DFT results

Compound, Space group, Functional, Electronic density of states N(E_F) with SO coupling [per eV per atom]
PaPt6In, "P4/mmm, No. 123", r2SCAN meta-GGA, 0.05
MgAu4Bi5, "C2/m, No. 12", r²SCAN+rVV10, 0.25
TiPd14Sn, "P4/mmm, No. 123", r2SCAN meta-GGA, 0.87
Zr3TaPd12, "P4/mmm, No. 123", r2SCAN meta-GGA, 0.60